DFT results

| Crystal | Case | Functional | Remark | Result |
|---|---|---|---|---|
| bare GaN(11-20) surface | reaction Sc (adatom) + Ga (top layer) → Sc (top layer) + Ga (adatom) (an adatom's exchange into the top layer), 1.14 nm² surface cell | transition-state theory on RPBE//r2SCAN+rVV10 | not checked against measurements | log₁₀ of the first-order rate constant for crossing the barrier from an intermediate, in s⁻¹, at 700 °C 12.2; log₁₀ of the first-order rate constant for crossing the barrier from an intermediate, in s⁻¹, at 900 °C 12.3; log₁₀ of the first-order rate constant for crossing the barrier from an intermediate, in s⁻¹, at 1100 °C 12.3 |
| otherwise hydrogen-covered silicon (001)-(2×1) surface | reaction AsH2* + H* → AsH* + H2(g) (elimination from an adsorbed fragment; the group's H leaves with the other site's H, and its As atom bonds to that site) at the two atoms of one dimer (Si-AsH2 and Si-H), 2.36 nm² surface cell | transition-state theory on HSE06-D3(BJ)//r2SCAN+rVV10 with a ωB97M-V cluster correction | not checked against measurements; a structure isn't fully relaxed | log10 of the rate constant in s⁻¹ at 400 °C -4.1; log10 of the rate constant in s⁻¹ at 600 °C 0.3; log10 of the rate constant in s⁻¹ at 800 °C 3.0; log10 of the rate constant in s⁻¹ at 1000 °C 4.9 |
| amorphous SiO2 with a surface OH concentration of 4.1 × 10¹⁴ cm⁻² | etch step (*O)SiF3 + HF(g) + H2O(g) → *OH + H2O(g) + SiF4(g) (HF breaking the last Si-O back bond, with H2O as the proton's relay; once the site has reacted with 2 HF), Si site with initial d(Si–F) = 1.57, 1.57, 1.57 Å and d(Si–O) = 1.59 Å, 1.45 nm² supercell | transition-state theory on ωB97M-V//r2SCAN+rVV10 | r2SCAN+rVV10 missed its lab check on barriers; one patch of a glass that a learned potential made; one site of one small amorphous model; the products lie above the transition state; the surface is metastable, as it has a lower form | base-10 logarithm of the forward rate constant in s⁻¹ at 25 °C, with the adsorbed state as the initial state 4.0; base-10 logarithm of the forward rate constant in s⁻¹ at 250 °C, with the adsorbed state as the initial state 7.8; base-10 logarithm of the forward rate constant in s⁻¹ at 600 °C, with the adsorbed state as the initial state 9.9 |
| Ge(111), with one H on each top Ge atom | reaction Ge-H* + Hf(NMe2)4 → Ge-Hf(NMe2)3* + HNMe2 (ligand exchange on a hydrogen-ended surface), 1.25 nm² cell | transition-state theory on rev-vdW-DF2//r2SCAN+rVV10 | not checked against measurements | base-10 logarithm of the rate constant (s⁻¹) at 100 °C, with the adsorbed state as the initial state 8.5; base-10 logarithm of the rate constant (s⁻¹) at 200 °C, with the adsorbed state as the initial state 9.3; base-10 logarithm of the rate constant (s⁻¹) at 300 °C, with the adsorbed state as the initial state 9.8; base-10 logarithm of the rate constant (s⁻¹) at 400 °C, with the adsorbed state as the initial state 10.1 |
| otherwise H-covered Si(001)-2×1 | reaction Si2H6(g) → SiH3* + SiH3* (dissociative adsorption; SiH3 goes to the Si atom and SiH3 to the Ge atom) at the two atoms of one dimer (bare Si and bare Ge), 2.36 nm² cell | transition-state theory on r2SCAN+rVV10 | this method missed its lab check on barriers | base-10 logarithm of the rate constant (s⁻¹) at 800 °C, with the adsorbed state as the initial state 8.8; base-10 logarithm of the rate constant (s⁻¹) at 1000 °C, with the adsorbed state as the initial state 9.3 |
| hydroxylated m-ZrO2(001) (7.5 bridging OH nm⁻²) | reaction O-H* + O-HfCl3* → (O)2HfCl2* + HCl (later ligand exchange; following O-H* + HfCl4 → O-HfCl3* + HCl; the grafted Hf is bonded to two O and one OH of the surface), 1.07 nm² surface cell | transition-state theory on rev-vdW-DF2//r2SCAN+rVV10 | r2SCAN+rVV10 missed its lab check on barriers; a lower path may exist; the products lie above the transition state; the saddle may be that of another motion | log10 of the rate constant in s⁻¹ at 100 °C -9.9; log10 of the rate constant in s⁻¹ at 200 °C -5.0; log10 of the rate constant in s⁻¹ at 300 °C -1.7; log10 of the rate constant in s⁻¹ at 400 °C 0.6 |
| Mo(110) with 5.4 Cl/nm² on the terrace | etch step *MoO2 + *Cl → MoO2Cl(g) (the Mo is an adatom, and takes Cl from the terrace), 1.12 nm² surface cell | transition-state theory on rev-vdW-DF2//r2SCAN+rVV10 | not checked against measurements; a lower path may exist; the products lie above the transition state | log k (k in s⁻¹) for barrier crossing from the initial state at 25 °C 10.3; log k (k in s⁻¹) for barrier crossing from the initial state at 250 °C 11.3; log k (k in s⁻¹) for barrier crossing from the initial state at 600 °C 11.9 |
| bare monoclinic WO3(001) | reaction MoO2Cl2 → MoO2Cl* + Cl* (dissociative adsorption), 1.08 nm² cell | transition-state theory on rev-vdW-DF2//r2SCAN+rVV10 | r2SCAN+rVV10 missed its lab check on barriers | base-10 logarithm of the rate constant (s⁻¹) at 300 °C, with the adsorbed state as the initial state 7.3; base-10 logarithm of the rate constant (s⁻¹) at 400 °C, with the adsorbed state as the initial state 7.9 |